According to LDA, FeAl5 (P-62m) (spins alternating (0001) planes) has a net magnetization of 0.00 Bohr magnetons per atom.
At the GLLB-SC level, CBrN (Imm2) shows a calculated E_g^dir of 7.871 eV.
At the MACE-MPA-0 (machine-learned potential) level, Ag6Co (R-3) (remark: without LO-TO splitting) shows a highest Γ-point phonon frequency of 152 cm⁻¹.
At the PBEsol level, Ni2CuIn4 (R-3m) shows a softest optical mode frequency at q = 0 (negative if unstable) of 74.04 cm⁻¹.
According to WC, Ti3Sn (Pm-3m) (-1.2% biaxial strain in the (110) plane) has a N(E) within ~0.2 eV of E_F of 1.479 states/eV per atom.
According to WC, Cs2TaBr6 (Fm-3m) has a bulk modulus K of 13 GPa.
At the HSE06 level, Ba2SnTe3 (C2/c) (-0.75% biaxial strain in the (001) plane) shows a cell length a of 15.19 angstrom, a lattice parameter b of 6.902 angstrom, a unit-cell parameter c of 9.714 angstrom, a theoretical density of 5.337 g cm⁻³, a mean nearest-neighbour distance of 3.236 angstrom and a d_min(Ba–first shell) of 3.450 angstrom.
At the rev-vdW-DF2 level, AlIn2Se3 (P1) (+3.6% uniaxial strain along [010]) shows an atomic volume of 28.6 Å³/atom.
According to r2SCAN, Pt4In3Sn (I4/mmm) has a N(E) within ~0.2 eV of E_F of 0.338 states/eV per atom, a Hill shear modulus of 11.53 GPa, an aggregate Young's modulus Y (VRH) of 33.75 GPa, a Poisson's ratio ν_H in the Hill approximation of 0.463, an aggregate compressional wave velocity V_P of 3.410 km/s and an aggregate shear-wave velocity V_S of 0.895 km/s.
According to MACE-MPA-0 (machine-learned potential), SrPd2SnP (I4mm) (+2.4% biaxial strain in the (001) plane) has a strain energy E_s of 4.065 meV per atom and an average in-plane stress (tensile positive) of 1.370 GPa.
According to PBEsol, Fe2PtAu3Ir2 (Pmmm) (+0.8% biaxial strain in the (010) plane) has a net magnetization of 1.04 Bohr magnetons per atom.
According to PET-OMAD-S (machine-learned potential), MoW5Ir4Ni2 (Cm) (+1.2% biaxial strain in the (001) plane) has a strain energy E_s of 4.671 meV per atom and an average in-plane stress (tensile positive) of 4.386 GPa.
At the r²SCAN+D3(BJ) level, Y2ScIrAl3Sn2 (Amm2) (on the lattice of Y2ScIrGa3Sn2) shows a N(E) within ~0.2 eV of E_F of 0.263 states/eV per atom.
According to PBEsol+DMFT, CrTi2MoN4 (R3m) has a largest local d moment surviving at long times in the paramagnet of 2.290 μ_B and an instantaneous d-shell moment (maximum over sites) of 2.679 μ_B.
At the SG4 level, InAl3P2Sb2 (Cmm2) shows a hole conductivity effective mass (directional harmonic mean) of 0.321 mₑ, a Hill shear modulus of 30.62 GPa, an aggregate Young's modulus Y (VRH) of 79.33 GPa, a Poisson's ratio ν_H in the Hill approximation of 0.296 and a H_V (empirical estimate) of 4.623 GPa.
At the MACE-MPA-0 (machine-learned potential) level, Nb8AlCr3Mo4 (Pm-3m) shows an aggregate compressional wave velocity V_P of 5.998 km/s, an aggregate shear-wave velocity V_S of 2.699 km/s and an elastic Debye temperature θ_D of 358.6 K.